Calculations on an O dangling bond (one Si back-bond) near the a-SiO2/1L-MoS2 interface (distance from interface 2 into the amorphous SiO2: 0.8 Å) with HISS (remark: one site in one model; shallow levels aren't counted; includes a wider rearrangement of the stack) yield an energetically favoured charge state with the Fermi level at the valence-band maximum of single-layer MoS2 of 1 e and a ground-state defect charge q with ε_F at the monolayer MoS2 conduction-band minimum of -1 e.